DFT results

When the InAgSiSe4(100) surface (space group I-4) is calculated with r2SCAN, the ionization energy is 6.1 eV.
We ran r²SCAN+rVV10 on the (0001) surface of Na3Li3Sb2 (space group P-3m1) and found that its ionization energy is 2.5 eV.
We ran r2SCAN on the (001) surface of Zn2PtO4 (space group P21/m) and found that its ionization energy is 5.7 eV.
When the clinopyroxene TiNaSi2O6(110) surface is calculated with r2SCAN, the ionization energy is 3.6 eV.
We ran r²SCAN+U on the VAl2O4(110) surface (space group P4_122) and found that its ionization energy is 3.8 eV.
We ran r2SCAN on the HgAg2GeS4(001) surface (space group I-42m) and found that its ionization energy is 5.3 eV.
We ran r²SCAN+rVV10 on the GaSBr(010) surface (space group Pca2_1) and found that its ionization energy is 7.3 eV.
We ran r2SCAN on the AlGaN2(010) surface (space group Pmc2_1) and found that its ionization energy is 6.0 eV.
We ran r²SCAN+rVV10 on the Cd3Se2S(010) surface (space group Cc) and found that its ionization energy is 6.0 eV.
We ran r2SCAN on the (20-1) surface of Ho2O3 (space group C2/m) (remark: 4f levels left out) and found that its ionization energy is 6.5 eV.
When the (111) surface of YCu2O4 (space group C2/c) is calculated with r²SCAN+U+rVV10, the ionization energy is 5.1 eV.
We ran r2SCAN on the (0001) face of mazorite (tribarium phosphate) and found that its ionization energy is 4.5 eV.